Simulation summary

With r²SCAN, we obtain for orthorhombic Pd₅Sc₆Ge [Immm] a shortest Sc–Pd bond length of 2.83 Å and a shortest Sc–Ge bond length of 2.87 Å.
Calculations on tetragonal MgCa₈Ba₂ [P4/mmm] with r²SCAN yield a Ba 5d partial density of states at the Fermi level per eV per Ba atom of 1.31 and a Ca 3d partial density of states at the Fermi level per eV per Ca atom of 0.61.
Calculations on tetragonal MnAgLiI₄ [I-4] with r²SCAN+U+rVV10 yield a m(Mn) of 4.53 μB.
Calculations on monoclinic SrFe₃O₁₃P₃ [P2₁/m] with r²SCAN+U yield an energy separation between the spin-up and spin-down valence band maxima of 0.08 eV and a spin splitting between the conduction band edges of 0.65 eV.
With r²SCAN, we obtain for tetragonal Rh₂YGe [I4/mmm] an average volume per atom of 16.5 Å³ per atom.
Calculations on Rb3CdBr5 [I4/mcm] with r²SCAN+rVV10 yield an energy separation between the two highest valence bands of 0.04 eV.
With r²SCAN, we obtain for tetragonal CuZrGeSb [P4/nmm] a C11 of 192 GPa, a C12 of 74.1 GPa, a C13 of 77.8 GPa, a C33 of 128 GPa, a C44 of 51.7 GPa and a C66 of 81.4 GPa.
With r²SCAN, we obtain for Rb2KCdF6 [P-1] an average volume per atom of 18.9 Å³ per atom.
With r²SCAN+rVV10, we obtain for BaSrZnSe3 [Pnma] an absolute value of eQV_zz/h at the strontium nucleus of 14.5 MHz, a highest zero-field quadrupole resonance frequency of the Sr nuclei of 2.31 MHz, a principal component of the electric field gradient at the zinc site of -1.78 ×10²¹ V/m², a η of the EFG at Zn of 0.31, an absolute value of eQV_zz/h at the zinc nucleus of 5.26 MHz and a highest zero-field quadrupole resonance frequency of the Zn nuclei of 1.55 MHz.
With r²SCAN, we obtain for triclinic V₃RhS₆ [P-1] a 4d-projected electron count per Rh site in the occupied bands of 7.8, an EF-referenced center of mass of the occupied Rh 4d partial DOS of -3.41 eV, a 3d-projected electron count per V site in the occupied bands of 3.7, an EF-referenced center of mass of the occupied V 3d partial DOS of -2.39 eV, a 3p-projected electron count per S site in the occupied bands of 4.6 and an EF-referenced center of mass of the occupied S 3p partial DOS of -3.88 eV.
Calculations on monoclinic Pu₃Tl₂TeO₁₂ [C2] with r²SCAN yield a ΔEf of -2.11 eV/atom.
Calculations on Y3Co2Zn9 [Immm] with r²SCAN yield a g(EF) of 0.55 per eV per atom.